Computed values

According to r2SCAN, Nd5Si3C (P63/mcm, No. 193) has a Vzz at the Si nucleus of 4.01 ×10²¹ V/m², a η of the EFG at Si of 0.14, a Vzz at the C nucleus of -1.30 ×10²¹ V/m² and a η of the EFG at C of 0.00.

At the r2SCAN level, NiSc2B6 (Pbam, No. 55) shows an elastic tensor component C44 of 138 GPa, an elastic tensor component C55 of 131 GPa and an elastic tensor component C66 of 221 GPa.

At the r2SCAN level, Al7Mo4Ce4C3 (P-1, No. 2) shows a volume dependence of the magnetic moment, ∂ln m/∂ln V of 3.49 and a bulk modulus under hydrostatic loading of 106 GPa.

At the r2SCAN+rVV10 level, ScY2Sb3 (C2/m, No. 12) shows a Drude plasma frequency of 2.41 eV, a square root of the mean-square Fermi velocity of 7.16 ×10⁵ m/s, a ρ0 × λ of 61.8 ×10⁻¹⁶ Ω m², a smallest intraband plasma frequency of 2.37 eV, a largest intraband plasma frequency of 2.44 eV and a ρ0λ along the best axis of 60.6 ×10⁻¹⁶ Ω m².

At the r2SCAN+rVV10 level, CuTbSrTe3 (Cmcm, No. 63) shows a formation energy per atom of -1.42 eV per atom.

At the r2SCAN level, Ru5TaTi4 (P4/mmm, No. 123) shows a theoretical Eg (with SOC) of 0.00 eV.

At the r2SCAN level, Cs2NiFeC6N6 (Fm-3m, No. 225) shows a formation energy per atom of -0.20 eV per atom.

At the r2SCAN+rVV10 level, Sc5SbTe4 (I4/m, No. 87) shows a Drude plasma frequency of 4.36 eV, a square root of the mean-square Fermi velocity of 5.18 ×10⁵ m/s, a ρ0 × λ of 14.1 ×10⁻¹⁶ Ω m², a smallest intraband plasma frequency of 4.23 eV, a largest intraband plasma frequency of 4.62 eV and a ρ0λ along the best axis of 13.1 ×10⁻¹⁶ Ω m².

At the r2SCAN level, CrRu6Al5 (Cmmm) shows an interband ε2 at 0.5 eV of 60, an interband ε2 at 0.75 eV of 32, an interband ε2 at 1 eV of 28, an interband ε2 at 1.25 eV of 23, an interband ε2 at 1.5 eV of 27 and an interband ε2 at 2 eV of 24.

According to r2SCAN, PtPd2Te4 (C2/m, No. 12) has an interband ε2 at 3 eV of 7.3 and an interband ε2 at 5 eV of 6.1.

According to r2SCAN, Al2Ir3Mg (P4/mmm, No. 123) has an avg. Bader charge (Mg) of 1.62 e, an avg. Bader charge (Ir) of -2.06 e and an avg. Bader charge (Al) of 2.27 e.

According to r2SCAN+rVV10, CdAc2Cl8 (C2/m, No. 12) has a convex hull distance ΔE_hull of 78 meV/atom, an E_coh of 4.24 eV per atom, a density ρ of 4.60 g/cm³ and a spin-orbit-corrected formation energy per atom of -2.461 eV per atom.

At the r2SCAN level, VNiGa2 (P4/mmm) shows a shortest Ni–Ga distance of 2.51 angstrom and a dNN(V–V) of 2.69 angstrom.

At the r2SCAN+rVV10 shifted to the HSE06 gap level, NH4Sb(PO4)F·H2O (P-1) shows an E_onset (direct absorption, α = 1/μm) of 5.65 eV, a theoretical optical absorption onset relative to Eg of 0.21 eV, an E_onset (direct absorption, α = 10/μm) of 5.72 eV, an α_direct at λ = 589 nm of 0.00 per μm and a η_max of an ideal 0.5 μm thick solar cell (direct transitions only) of 0.0 %.

At the r2SCAN level, Pd4GeSi (Pnma, No. 62) shows a shortest Pd–Ge distance of 2.42 angstrom and a shortest Pd–Si distance of 2.45 angstrom.

At the r2SCAN level, Fe4HfSi2 (Pnnm, No. 58) shows an elastic tensor component C11 of 222 GPa, an elastic tensor component C12 of 152 GPa, an elastic tensor component C13 of 150 GPa, an elastic tensor component C22 of 247 GPa, an elastic tensor component C23 of 78.3 GPa and an elastic tensor component C33 of 264 GPa.